Computed values

| crystal | space group | system | theory | remark | result |
|---|---|---|---|---|---|
| TiSi | Pnma | Ge migration by the interstitial mechanism, axes b < c < a | PBEsol on r2SCAN geometries | not checked against measurements | migration energy along [010] 1.94 eV; Em (3D) 2.20 eV; formation energy of the highest transition state for Ge migration, referenced to bulk Ge 5.95 eV; relative energy of the true interstitial configuration, referenced to the most stable configuration with the atom on a host site 0.53 eV; Em for the direct interstitial mechanism, solute never residing on a host site 1.41 eV |
| diffusion of the substitutional P–V_Al complex along the [1-10]-axis Σ3 (112) symmetric tilt grain boundary of RhAl (CsCl type) | - | - | DFT-PBEsol | not checked against measurements | migration energy along [1-10] 2.07 eV; migration energy along [11-1] 2.33 eV; lowest-direction migration energy relative to bulk -0.28 eV; migration barrier in the easiest direction minus the bulk's, plus the segregation energy -0.52 eV |
| diffusion of the pair of substitutional Cl and a vacancy on Al sites along the Σ3 (112)[1-10] symmetric tilt grain boundary in L12 Al3Sc | - | - | DFT-r2SCAN | not checked against measurements | migration energy along [1-10] 1.98 eV; migration energy along [11-1] 1.93 eV; lowest-direction migration energy relative to bulk 0.33 eV; migration barrier in the easiest direction minus the bulk's, plus the segregation energy -1.45 eV |
| diffusion of the pair of substitutional Cu and a vacancy on Si sites in bulk tetragonal MoSi2 | - | - | RPBE | the same calculation in r2SCAN missed its lab check | migration energy 0.49 eV |
| Ti2AlC | P6_3/mmc, No. 194 | migration of the Nb interstitial | RPBE on r2SCAN geometries | not checked against measurements | in-plane migration barrier, (001) plane 0.44 eV; formation energy of the highest transition state for Nb migration, referenced to bulk Nb 2.58 eV; relative energy of the true interstitial configuration, referenced to the most stable configuration with the atom on a host site 0.23 eV; Em for the direct interstitial mechanism, solute never residing on a host site 0.75 eV |
| Ni2Al3 | P-3m1, No. 164 | Ni vacancy diffusion, diffusion of the material's own atoms | optB86b-vdW on r2SCAN geometries | not checked against measurements; the whole cell distorts, so it may depend on the cell's size; activation energies built on it missed their lab check | in-plane migration barrier, (001) plane 2.36 eV; upper-bound activation energy for migration in three dimensions 2.56 eV |
| zircon-type ZrSiO4 | - | migration of the Cl interstitial, path: the lowest for long-range travel along one line, charge +1 | DFT-HSE06 | not checked against measurements | migration barrier 0.17 eV |
| diffusion of the interstitial F along the Σ7 (321)[-111] symmetric tilt grain boundary in CsCl-type RuAl | - | - | DFT-PBEsol | not checked against measurements; some host atoms leave their sites in the lowest form | migration energy along [-111] 0.73 eV; migration energy along [1-45] 2.11 eV; lowest-direction migration energy relative to bulk 0.61 eV; migration barrier in the easiest direction minus the bulk's, plus the segregation energy -1.58 eV |